compound	symmetry	method	calculated band gap [eV]	expt.
Zr3N4	C2/m	r2SCAN0	2.67	Zr3N4 (cubic Th3P4 type, I-43d): band gap 1.6 eV (direct; spectroscopy combined with theory, soft X-ray spectroscopy)
HfNiCuIn	F-43m	HISS+SOC	0.00	-
Au2Se2BrCl	P1	TM	0.50	-
HfTeS4	C2/m	HSE06+D3(BJ)	1.32	-